Computed values

BaPb2Sb2 in No. 36 by PET-OMat-S (machine-learned potential) -> GH 7.68 GPa, Hill Young's modulus EH 21.07 GPa
cubic perovskite LiSrH3 by PBE -> GH 46.96 GPa, Hill Young's modulus EH 102.8 GPa, stiffness matrix element C11 108.3 GPa, stiffness matrix element C12 9.29 GPa, stiffness matrix element C44 45.34 GPa
Cu11Ni in No. 187 by PET-OMat-S (machine-learned potential) -> GH 51.64 GPa, Hill Young's modulus EH 138.8 GPa, stiffness matrix element C11 225.2 GPa, stiffness matrix element C12 125.9 GPa, stiffness matrix element C13 93.26 GPa, stiffness matrix element C33 257.0 GPa
cubic CdSe in No. 216 by PET-OMat-S (machine-learned potential) -> GH 15.58 GPa, Hill Young's modulus EH 41.87 GPa, stiffness matrix element C11 56.82 GPa, stiffness matrix element C12 38.42 GPa, stiffness matrix element C44 22.18 GPa, isotropic Poisson ratio (VRH) 0.343; vs measured: CdSe (F-43m): Young's modulus 53 GPa (film, on GaSb (211)B substrate, nanoindentation); CdSe (P63mc): shear modulus 15.3 GPa, Poisson's ratio 0.37